Computed values

With DFT-HSE06, we obtain for an oxygen interstitial defect (O_i) in w-aluminum nitride (charge -1, spin 1/2, about Cs symmetry, nucleus: Al with 4 N at 1.84 to 1.89 Å, 3.68 Å from the atom with the most spin, mean of 2 alike) (remark: this charge is never the stable one) a quadrupole coupling eQVzz/h of ²⁷Al of -2.59 MHz, a field-gradient asymmetry η of 0.31, a net spin on the atom (in its Voronoi cell) of 0.006 electrons, a net p spin on the atom (in its PAW sphere) of 0.001 electrons and a net d spin on the atom (in its PAW sphere) of 0.002 electrons.